First-principles data

ordered Sn₀.₅Ge₀.₅Se, two-dimensional (2D) nanosheet, both in-plane lattice constants changed by +2% / GGA-PBEsol / lowest zone-center optical phonon frequency (negative if imaginary): 57.92 cm^-1
Bi2 Hf1 Mg1 O6 in R3, lattice parameters set to MgBi₂TiO₆ values / LDA / CBM effective mass: 0.56 mₑ
rutile NbO2 in P42/mnm, at 2 GPa / r²SCAN / dilatation ΔV/V: -0.775 %
GeSe, sheet / GGA-PBEsol / average in-plane Young's modulus of the sheet: 47.12 N/m
N2 Ta1 W1 in Pmm2, ε_biax = +3% in the (100) plane, all other strains zero / r²SCAN / DOS within ~0.2 eV of EF: 0.419 states/eV per atom / average electron speed at the Fermi level: 4.719 10⁵ m/s
Ag3 Co1 Cu2 in P4mm / SCAN / DOS within ~0.2 eV of EF: 0.571 states/eV per atom / spin polarization near the Fermi level: -48.81 % / highest spin moment of any atom: 1.991 μB
Al2 In1 N4 Sc1 in I4̄ / GGA-PBEsol / stiffness matrix element C33: 202.6 GPa / stiffness matrix element C44: 109.9 GPa / VRH Poisson's ratio: 0.316 / polycrystalline longitudinal elastic wave velocity vl: 7.651 km/s / isotropic aggregate VS: 3.965 km/s / Debye temperature from elastic wave velocities: 570.0 K
S5 Se2 Zn7 in R3m / GGA-PBEsol / V/N: 20.1 Å3/atom
ordered Sc₀.₅Al₀.₅N in P4/mmm, +0.8% (100) biaxial strain / r2SCAN+D3(BJ) / V/N: 10.0 Å3/atom
Pd1 Pt1 in I4₁/amd / revPBE / V/N: 15.6 Å3/atom
Ag2 F1 In2 Sb1 in P4mm, at 10 gigapascals / GGA-PBE / DOS within ~0.2 eV of EF: 0.238 states/eV per atom
Ni3B2MnO8 in Pmc21 / PBE+U / formation energy per atom: -1.95 eV per atom